{"formula": "TlBiTe", "sg": "Pnma", "xc": "PBEsol", "formation energy from the elements [eV/atom]": -0.08}
{"formula": "Lu3Cu3SeS5", "sg": "P31m", "xc": "PET-OMat-S (machine-learned potential)", "formation energy from the elements [eV/atom]": -1.35}
{"formula": "TaSiCSn", "sg": "Pmm2, #25", "xc": "PBEsol", "formation energy from the elements [eV/atom]": 0.75}
{"formula": "TaRuW₂Mo₂", "sg": "I4/mmm, #139", "xc": "PET-OMat-S (machine-learned potential)", "formation energy from the elements [eV/atom]": 0.05}
{"formula": "Ba₂MgBi₂", "sg": "Cmc2₁, #36", "xc": "SOGGA11", "remark": "doubtful: it includes the strain energy of another functional's geometry", "formation energy from the elements [eV/atom]": -0.99}
{"formula": "LiTmNiSn", "sg": "F4̄3m, #216", "xc": "PET-OMat-S (machine-learned potential)", "formation energy from the elements [eV/atom]": -0.59}
{"formula": "La₃Rh₂NiSn₃", "sg": "P6̄2m, #189", "xc": "r2SCAN", "formation energy from the elements [eV/atom]": -0.85}
{"formula": "AlB4N3As2", "sg": "R3m", "xc": "r2SCAN", "formation energy from the elements [eV/atom]": -0.28}
{"formula": "Fe6Ga2N", "sg": "P4/mmm", "xc": "SevenNet-l3i5 (machine-learned potential)", "formation energy from the elements [eV/atom]": -0.21}
{"formula": "Ba₃HfGeO₇", "sg": "I4mm, #107", "xc": "MACE-MPA-0 (machine-learned potential)", "formation energy from the elements [eV/atom]": -2.87}
{"formula": "CaPb₂Te₃", "sg": "P3̄m1, #164", "xc": "PET-OMAD-S (machine-learned potential)", "formation energy from the elements [eV/atom]": -0.78}
{"formula": "Al₂SiO", "sg": "I4̄2d, #122", "xc": "r2SCAN", "formation energy from the elements [eV/atom]": -0.98}